Simulation summary

| Crystal | Symmetry | Functional | Remark | Result |
|---|---|---|---|---|
| BeCa2As2 | Ibam | HSE06 | - | calculated smallest direct gap 1.58 eV; calculated E_gap with SO coupling 1.17 eV |
| TiNb2O6 | P42/mnm | r2SCAN | - | largest atomic magnetic moment 0.38 Bohr magnetons; magnetisation μ0M 0.22 T; abs((N_↑ − N_↓)/(N_↑ + N_↓)) at EF 54 %; magnetic energy difference ΔE = E_other − EFM (lowest-energy other order) 7.2 meV per magnetic atom |
| Hf4Ba6O13 | P4/mmm | r2SCAN | - | average volume per atom 16.5 Å³/atom |
| Cr4Sb2O9 | C2/c | r2SCAN+U | - | mean specific surface energy of the Wulff polyhedron 0.92 J m-2; proportion of the equilibrium particle surface occupied by the dominant facet type 44 %; flatness of the Wulff polyhedron 1.79; elongation of the equilibrium crystal habit 1.06; sphericity (Wulff construction) 0.84; formation energy of a 5 nm nanoparticle -1.963 eV atom⁻¹ |
| BiPtPd2Mg2 | P4/nmm | r2SCAN | - | E_form -0.57 eV atom⁻¹ |
| Ca8Ba4H21F3(10-10) surface | P321 | r2SCAN | - | surface energy σ 0.47 J m-2 |
| Zr5Ge2Bi2 | Cmce | HSE06 | - | calculated bandgap 0.00 eV |
| Ga31AuAs8P24(12-32) surface | R3m | r2SCAN | - | surface energy σ 1.08 J m-2 |
| TaAgO3 | R-3c | HSE06 | - | magnetic moment 0.00 μB per atom |
| ZnHfN2 | P3m1 | r2SCAN | - | volumetric mass density 9.37 g/cm^3; energy above the lowest-energy combination of other phases -69 meV/atom; cohesive energy 5.53 eV atom⁻¹ |
| CuSc15O24 | R-3 | r2SCAN | the magnetic order is undecided | magnetic moment 0.05 μB per atom |
| VCr2O5 | Cmcm | r2SCAN | - | volumetric mass density 4.51 g/cm^3; energy above the lowest-energy combination of other phases 51 meV/atom; cohesive energy 5.69 eV atom⁻¹ |
| Si2O3S | C2/m | r2SCAN+rVV10 | - | modulus of rigidity 7 GPa; elastic modulus (E) 18 GPa |
| Sr2K2Te3 | R-3m | vdW-DF-cx | - | average volume per atom 38.5 Å³/atom |
| OsReB3 | Pnnm | r2SCAN | - | modulus of rigidity 262 GPa; elastic modulus (E) 632 GPa |
| TeF6 | R-3 | optB86b-vdW | - | E_form -2.08 eV atom⁻¹ |
| Bi12TaO20 | I23 | r2SCAN+rVV10 | - | calculated bandgap 0.00 eV |
| La4Si2AsO8Cl | P21/m | HSE06 | - | calculated smallest direct gap 3.20 eV; calculated E_gap with SO coupling 3.16 eV |
| Ga2MgSiN4 | I-42m | r2SCAN | - | volumetric mass density 4.70 g/cm^3; energy above the lowest-energy combination of other phases 29 meV/atom; cohesive energy 4.88 eV atom⁻¹ |
| LiGaGe3P4 | P21/m | HSE06 | - | calculated bandgap 0.30 eV |
| AlRh4NbMg4 | Cmmm | r2SCAN | - | modulus of rigidity 62 GPa; elastic modulus (E) 155 GPa |
| ordered Hf0.75Ti0.25N | R-3m | r2SCAN | - | bulk modulus K 277 GPa |
| Cu3BiAg3O8 | R-3m | r2SCAN | - | magnetic moment 0.06 μB per atom |
| ScPd2LiSe2 | I-42d | r2SCAN | - | average volume per atom 18.7 Å³/atom |
| Ba3ZnRu2O9 | P63/mmc | r2SCAN | - | bulk modulus K 121 GPa |
| MgPt | P4/mmm | r2SCAN | - | bulk modulus K 138 GPa |
| Hf3CaN4 | Cmmm | PBEsol | - | volumetric mass density 11.04 g/cm^3; energy above the lowest-energy combination of other phases 15 meV/atom; density of states at the Fermi energy 0.20 per eV per atom |
| Li5Ag3Be4F16·4H2O | P1 | HSE06 | - | calculated smallest direct gap 4.44 eV; calculated E_gap with SO coupling 4.31 eV |
| ScGe(010) surface | Cmcm | r2SCAN | - | work function 2.78 eV |
| Ba4Mn3PoP8O32 | C2/m | r2SCAN+U | - | bulk modulus K 69 GPa |
| NbY3O7 | C222_1 | HSE06 | - | average volume per atom 13.2 Å³/atom |
| ordered CsGa0.5Al0.5Se2 | C2/c | r2SCAN | - | volumetric mass density 4.36 g/cm^3; energy above the lowest-energy combination of other phases 6 meV/atom; cohesive energy 3.52 eV atom⁻¹ |